Simulation summary

With r²SCAN+U+rVV10, we obtain for LaCu2MnFeTc3O12 in P1, no. 1 (remark: the magnetic order is undecided) a net moment of 0.00 μB/atom.
With r²SCAN+rVV10, we obtain for Ge2WO7 in P-1 a volume of 11.1 Å³/atom.
Calculations on the (111) facet of FrRbKAs (francium rubidium potassium arsenide) in F-43m, no. 216 with r2SCAN (remark: may be polar) yield a surface energy of 0.23 J/m2.
Calculations on La2CoTiS5 (lanthanum cobalt titanium sulfide) in P21/m, no. 11 with r²SCAN+rVV10 yield an energy of formation of -1.85 eV/atom.